Calculated properties

A Zn atom (bonded to 5 O; 2.89 Å from the defect) at interstitial H (charge -1; as a hydroxyl; nearest metals Zn at 2.3 Å, Zn at 2.4 Å, Zn at 2.5 Å, Zn at 2.7 Å and Zn at 2.9 Å) in amorphous indium zinc oxide with an atomic In:Zn ratio of 1:3 was studied in LAK on r2SCAN geometries (remark: such values missed their lab check; a learned potential made the glass; it may ionize in a larger cell; metals trap two of the electrons, and in HSE06 such forms are almost never as stable as charge +1; includes a lasting rearrangement of the glass), where its ⁶⁷Zn C_Q equals 24.9 MHz.

Within LAK on r2SCAN geometries, a Zn atom (bonded to 4 O; to 5 O without the defect; 2.40 Å from the defect) at interstitial H (charge +1; as a hydroxyl; nearest metals Zn at 2.4 Å, Zn at 2.4 Å, Zn at 2.5 Å, Zn at 2.7 Å and Zn at 2.8 Å) in amorphous In-Ga-Zn-O (In:Ga:Zn = 1:1:4) (remark: such values missed their lab check; a learned potential made the glass) is found to have a ⁶⁷Zn C_Q of -14.9 MHz.

Within LAK on r2SCAN geometries, a Zn atom (bonded to 4 O; 3.69 Å from the defect) at an O vacancy holding two H (charge +2; as one H on metal and a hydroxyl; the missing O was bonded to 2 Ga and 1 Zn; nearest metals Ga at 1.8 Å, Ga at 1.9 Å, Zn at 2.3 Å, Zn at 2.7 Å and Zn at 3.6 Å) in amorphous gallium zinc oxide with an atomic Ga:Zn ratio of 1:2 (remark: such values missed their lab check; a learned potential made the glass) is found to have a ⁶⁷Zn C_Q of 10.5 MHz.

Within LAK on r2SCAN geometries, a Zn atom (bonded to 4 O; to 5 O without the defect; 2.21 Å from the defect) at an O vacancy (charge 0; the missing O was bonded to 2 Ga and 2 Zn; nearest metals Zn at 1.6 Å, Ga at 1.6 Å, Zn at 2.2 Å, Ga at 2.3 Å and Ga at 3.2 Å) in amorphous gallium zinc oxide with an atomic Ga:Zn ratio of 5:1 (remark: such values missed their lab check; a learned potential made the glass) is found to have a ⁶⁷Zn C_Q of 14.0 MHz.

Within HSE06 on r2SCAN geometries, a Zn atom (bonded to 5 O; 3.56 Å from the defect) at an O vacancy holding one H (charge +1; as H on metal; the missing O was bonded to 3 In; nearest metals In at 2.0 Å, In at 2.0 Å, In at 2.2 Å, Ga at 3.5 Å and Zn at 3.7 Å) in amorphous In-Ga-Zn-O (In:Ga:Zn = 3:1:2) (remark: such values missed their lab check; a learned potential made the glass) is found to have a ⁶⁷Zn C_Q of 13.9 MHz.

Within r2SCAN, a Zn atom (bonded to 4 O; 3.61 Å from the defect) at an O vacancy holding one H (charge -1; as H on metal; the missing O was bonded to 2 Ga and 1 Zn; nearest metals Ga at 2.0 Å, Ga at 2.2 Å, In at 2.6 Å, Zn at 2.6 Å and Ga at 3.3 Å) in a-InGaZnO4 at a low density of 5.24 g/cm³ (remark: such values missed their lab check; a learned potential made the glass; it may ionize in a larger cell; metals trap two of the electrons, and in HSE06 such forms are almost never as stable as charge +1) is found to have a ⁶⁷Zn C_Q of 22.8 MHz and an EFG asymmetry parameter η of 0.82.

Within HSE06 on r2SCAN geometries, a Zn atom (with a share of the trapped electrons; neighbours O at 2.00, 2.11 and 2.21 Å; nearest metal Zn at 2.50 Å; 1.53 Å from the defect) at an O vacancy (charge 0; the missing O was bonded to 1 Ga and 3 Zn; nearest metals Zn at 1.5 Å, Zn at 1.6 Å, Zn at 1.9 Å, Ga at 2.6 Å and Zn at 3.1 Å) in amorphous In-Ga-Zn oxide (In:Ga:Zn = 1:3:6) (remark: such values missed their lab check; a learned potential made the glass; includes a lasting rearrangement of the glass) is found to have a ⁶⁷Zn C_Q of 23.5 MHz and an EFG asymmetry parameter η of 0.89.

A Zn atom (bonded to 4 O; to 5 O without the defect; 2.49 Å from the defect) at an O vacancy (charge +2; the missing O was bonded to 1 In, 1 Ga and 2 Zn; nearest metals In at 2.3 Å, Zn at 2.4 Å, Zn at 2.5 Å, Ga at 3.1 Å and Zn at 3.2 Å) in amorphous In-Ga-Zn oxide (In:Ga:Zn = 4:1:1) was studied in r2SCAN (remark: such values missed their lab check; a learned potential made the glass; includes a lasting rearrangement of the glass), where its ⁶⁷Zn C_Q equals -18.3 MHz and its EFG asymmetry parameter η equals 0.73.